Simulation summary

HSE06 on r²SCAN geometries predicts that an In atom (bonded to 5 O; 3.25 Å from the defect) at an O vacancy (charge 0; the missing O was bonded to 2 In and 1 Ga; nearest metals In at 1.5 Å, In at 2.0 Å, Ga at 2.9 Å, Ga at 3.2 Å and In at 3.2 Å) in low-density a-InGaZnO4 model with ρ = 5.53 g·cm⁻³ (remark: such values missed their lab check, which had only other elements; a learned potential made the glass) has a ¹¹⁵In C_Q of -52 MHz.